Calculated properties

At the RPA@r2SCAN level, orthorhombic Cu1 Ge1 V2 in Ama2 shows an enthalpy of formation of -0.04 eV atom⁻¹.